Calculated properties

AgGeSiAs2P (P1)
functional: DFT (PBEsol)
mean interatomic distance between arsenic and its 4 nearest neighbouring atoms: 2.457 Å

LiSr2AgO4 (P4/mmm)
functional: HSE03+SOC
volume: 13.8 A^3/atom